First-principles data

DFT-r2SCAN gives an AlRe2Y2Sb(010) slab (#38) (thickness t = 6.3 Å) a γ_surf of 1.80 J/m².
DFT-PBE predicts that a CoP2(010) slab (#14) (thickness t = 11.1 Å) has a γ_surf of 1.62 J/m².
DFT-r2SCAN predicts that the (100) surface of In3Cu5O4 (P2) (4.5 Å film) (remark: doubtful: it includes the strain energy of another functional's geometry) has a γ_surf of 0.54 J/m².
revPBE gives the (10-10) surface of PdAu (R-3m) (4.1 Å film) (remark: doubtful: it includes the strain energy of another functional's geometry) a γ_surf of 1.17 J/m².
DFT-PBEsol predicts that a WC-type VN(11-20) slab (thickness t = 9.5 Å) has a γ_surf of 3.66 J/m².
DFT-PBE predicts that a CuPt-ordered AlInP2(11-20) slab (#160) (thickness t = 10.1 Å) has a γ_surf of 0.67 J/m².
r2SCAN+rVV10 predicts that a WSiC2(11-20) slab (#156) (thickness t = 7.7 Å) has a γ_surf of 2.43 J/m².
revPBE predicts that a W3Nb(010) slab (#65) (thickness t = 9.0 Å) (remark: doubtful: it includes the strain energy of another functional's geometry) has a γ_surf of 2.82 J/m².
DFT-PBEsol predicts that the (110) surface of YScN2 (P4/mmm) (11.7 Å film) has a γ_surf of 1.04 J/m².
DFT-PBEsol gives a rutile ZnF2(110) slab (#136) (thickness t = 10.0 Å) a γ_surf of 0.49 J/m².
SevenNet-0 (machine-learned potential) gives an Al3Ga2NP4(010) slab (#8) (thickness t = 7.4 Å) a γ_surf of 0.67 J/m².
MACE-MPA-0 (machine-learned potential) gives an AlNiCo(11-20) slab (#156) (thickness t = 3.9 Å) a γ_surf of 1.83 J/m².
DFT-PBEsol predicts that a PbPd2Lu2(100) slab (#127) (thickness t = 3.8 Å) has a γ_surf of 1.36 J/m².
DFT-PBEsol predicts that an AlGaNAs(11-20) slab (#156) (thickness t = 10.6 Å) has a γ_surf of -0.10 J/m².
rev-vdW-DF2 predicts that a tetragonal InTe(101) slab (thickness t = 11.0 Å) (remark: doubtful: it includes the strain energy of another functional's geometry) has a γ_surf of 0.46 J/m².
PET-OMAD-S (machine-learned potential) gives a WNb2CN2(11-20) slab (#156) (thickness t = 5.9 Å) a γ_surf of 3.04 J/m².